First-principles data

Li4BO2I3 (No. 5) | PBE | calculated band gap 3.64 eV
SrAgSi (No. 187) | r2SCAN | net moment 0.00 μB per atom
TeOF2 (No. 62) | HSE06 | calculated least direct gap 5.16 eV
NaCu2O3 (No. 65) | r2SCAN | net moment 0.00 μB per atom
MgPH2Br (Pmmn) | r2SCAN | net moment 0.00 μB per atom
Au4IrO4 (No. 87) | r2SCAN | calculated band gap 0.00 eV
sodium molybdate (Na2MoO4) (No. 63) | r2SCAN | bulk modulus 41 GPa
spinel Lu2MnSe4 | r2SCAN+rVV10 | splitting of the conduction edge between the spins 0.00 eV
LaLuAl2O6 (Imm2) | r2SCAN | density 7.36 g/cm³ | cohesive energy 6.81 eV/atom
CeMo2Si2C (P4/mmm) | r2SCAN | largest atomic moment 0.70 μB | magnetisation 0.00 T | size of the spin polarisation at Fermi level 0.0 % | lead of parallel spins over the best other order -29 meV per magnetic atom
NaLaZn2Sn2 (No. 194) | r2SCAN | net moment 0.00 μB per atom
MgZr2Br6 (No. 164) | rev-vdW-DF2 | volume 25.2 Å³ per atom
lithium metasilicate (Li2SiO3) (No. 12) | PBE | net moment 0.00 μB per atom
V(OH)2 (No. 12) | r2SCAN+rVV10 | largest atomic moment 2.21 μB | magnetisation 0.00 T | lead of parallel spins over the best other order -78 meV per magnetic atom
UPdGa5 (No. 123) | r2SCAN | density 8.95 g/cm³ | energy above competing phases -20 meV/atom | cohesive energy 3.85 eV/atom | states at Fermi level 0.43 per eV per atom
Lu5Ir6Ge6 (Im-3m) | r2SCAN | calculated band gap 0.00 eV
GdCu2O4 (No. 15) | r2SCAN | density 7.43 g/cm³ | energy above competing phases -66 meV/atom | cohesive energy 5.17 eV/atom
PtAu7In2 (Amm2), no spin | r2SCAN | density 16.75 g/cm³ | states at Fermi level 0.278 per eV per atom
CdGa2SiAs4 (I-42m) | r2SCAN+rVV10 | density 5.21 g/cm³ | energy above competing phases 11 meV/atom | cohesive energy 3.36 eV/atom
ordered YSe0.5S0.5 (No. 166) | PBE | density 5.30 g/cm³ | energy above competing phases -16 meV/atom | cohesive energy 5.43 eV/atom | states at Fermi level 0.36 per eV per atom
CoRh2Te4 (No. 12) | PBE | volume 21.7 Å³ per atom
ScAl (No. 63) | PBE | energy of formation -0.41 eV per atom
Ni3Pb2As2 (No. 166) | r2SCAN | energy of formation -0.06 eV per atom
ordered W0.5Mo0.5Br2Cl (No. 12) | r2SCAN+U+rVV10 | energy of formation -0.88 eV per atom
SrMnH3 (No. 123) | r2SCAN | volume 11.5 Å³ per atom
B2 nickel titanium (No. 221) | r2SCAN | width of the middle 80% of the filled Ni d states 2.46 eV
Cs2BaI4 (Pbam), no spin | PBE | density 3.72 g/cm³ | cohesive energy 2.91 eV/atom [experiment: Cs2BaI4 (phase not stated): density = 4.5 g/cm³ (Eu-doped)]
MnNi6Ge6 (No. 191) | r2SCAN | net moment 0.00 μB per atom
LiGdCu2Sb2 (No. 164) | r2SCAN | volume 19.8 Å³ per atom
hexagonal lanthanum(III) hydroxide | r2SCAN | volume 10.2 Å³ per atom
VFe2Rh (No. 216) | r2SCAN | net moment 1.22 μB per atom
Li5CuO4 (No. 12) | r2SCAN | density 2.87 g/cm³ | energy above competing phases 7 meV/atom | cohesive energy 4.04 eV/atom